First-principles data

* Pt3In2P2 (11-20) surface in R-3m: r2SCAN+rVV10 E_vac − E_F 5.01 eV
* HfCoP (013) surface in Pnma, non-spin-polarized: r2SCAN E_vac − E_F 3.96 eV
* FeRuIrGe (112) surface in P4/nmm: r2SCAN E_vac − E_F 4.85 eV
* Ti2BN (0001) surface in P6_3/mmc: r2SCAN E_vac − E_F 4.82 eV
* Ba2CuP2 (40-1) surface in C2/m: r2SCAN+rVV10 E_vac − E_F 2.96 eV
* Ta2MnAl3 (02-21) surface in R-3m: r2SCAN E_vac − E_F 4.21 eV
* Hf9Pd4Au (110) surface in P4/mmm: r2SCAN E_vac − E_F 3.89 eV
* CaRu2B2 (010) surface in Fddd: r2SCAN E_vac − E_F 3.96 eV
* Y2C2Te (112) surface in Pnma: r2SCAN+rVV10 E_vac − E_F 2.51 eV
* NiAl3 (130) surface in Cmcm, non-spin-polarized: r2SCAN E_vac − E_F 4.16 eV
* MoBe2 (110) surface in I4/mmm: r2SCAN E_vac − E_F 4.27 eV
* Zr2W3Re (101) surface in Pmma: r2SCAN E_vac − E_F 3.07 eV
* La2Cu2Pb (041) surface in Cmmm: r2SCAN E_vac − E_F 2.91 eV
* BaPd2Sn (10-13) surface in P6_3/mmc: r2SCAN E_vac − E_F 3.28 eV
* ReAl2 in I4/mmm, (110) surface: r2SCAN E_vac − E_F 4.17 eV
* Ca2Sc3HfO8 in Pmn21, (010) surface: r2SCAN E_vac − E_F 3.41 eV
* VRe2 in I4/mmm, (110) surface: r2SCAN E_vac − E_F 4.97 eV
* Pt4Cu in I4/m, (231) surface: r2SCAN E_vac − E_F 5.36 eV
* LaAl3 (150) surface in Cmcm: r2SCAN E_vac − E_F 3.92 eV
* CrNiB3 (170) surface in Cmcm: r2SCAN E_vac − E_F 5.08 eV
* ScTi5N4 in Fddd, (010) surface: PBEsol E_vac − E_F 2.67 eV
* KCuAu4 (131) surface in Cmmm: r2SCAN E_vac − E_F 3.90 eV
* Pr2NiSn6 (130) surface in Cmmm, non-spin-polarized: r2SCAN E_vac − E_F 4.26 eV
* Hf4ZnN2 (023) surface in Cmcm: r2SCAN E_vac − E_F 3.52 eV